## monoclinic Ag4C2S3O3 (space group Pm)
HSE06 hybrid DFT results
remark: doubtful: it includes the strain energy of another functional's geometry
E_mix (ref. Ag2CO3 and Ag2CS3, both P21/m): -31.82 meV per atom